Simulation summary

CaBiO3 (R3), at 10 GPa
functional: HISS
calculated direct gap Eg,dir: 4.162 eV

ZrPt6Si4 (P-6m2, no. 187)
functional: BEEF-vdW
heat of formation: -0.72 eV atom⁻¹

HfPd2P2 (P-3m1, no. 164)
functional: DFT-PBEsol
DOS near EF (about ±0.2 eV): 0.610 states/eV per atom
arithmetic mean of the Voigt and Reuss shear moduli: 56.85 GPa
VRH-averaged elastic modulus E: 153.1 GPa
C11: 234.9 GPa
C12: 119.1 GPa
C13: 143.3 GPa

ordered Mg0.75Zn0.25O (Cmmm, no. 65), (001) in-plane biaxial strain of +2%
functional: PET-MAD-S 1.6 (machine-learned potential)
elastic strain energy: 8.302 meV atom⁻¹
mean in-plane stress (negative in compression): 6.897 GPa

BaAg2SiSeS3 (Cm, no. 8)
functional: DFT (r2SCAN)
heat of formation: -1.05 eV atom⁻¹

CsBaF3 (R3c, no. 161)
functional: DFT (r2SCAN)
heat of formation: -3.59 eV atom⁻¹

Na2MgC2O6 (R-3, no. 148)
functional: DD-RSH-CAM
calculated direct gap Eg,dir: 10.05 eV

SiGe3C6 (Cm)
functional: vdW-DF3-opt2
directional harmonic mean hole mass ⟨1/mh*⟩⁻¹: 0.292 m0